First-principles data

crystal, theory, remark, relative total energy (P31c phase taken as zero) [meV per atom]
cubic N4Si3, DFT-LDA, doubtful: it includes the strain energy of another functional's geometry, 49.66